CrAlSe3 in Cmc2_1, two-dimensional (2D) nanosheet, 1 layer
functional: r²SCAN
largest spin moment on one atom: 3.051 μB

Al4GaP3As2 in Cm, (010) surface, 3.9 Å film
functional: SevenNet-l3i5 (machine-learned potential)
surface energy: 0.6 J/m²

VSn3S8 in R-3m, neutral interstitial copper atom, 24-atom cell, from the pure elements
functional: AM05
remark: doubtful: it includes the strain energy of another functional's geometry
formation energy: -1.1 eV

SrAu4ZnIn in I-4m2, (100) surface, 3.5 Å film
functional: r²SCAN
surface energy: 1.0 J/m²